Simulation summary

The band of the Sb-H stretch of SbH2 bonded to Si (the higher in wavenumber of 2 such; one mode per cell) at the reacting site after the step SbH3(g) → SbH2* + H* (at the two atoms of one dimer (bare Si and bare Si)) on clean Si(001)-2×1 (2.4 nm² cell) was studied in r2SCAN+rVV10 (remark: not checked against measurements; this method's intensities are noisy on Si and Ge, and weak ones by twofold or more; the product may have lower forms), where its surface-normal component of the infrared intensity per cell equals 4.5 km/mol.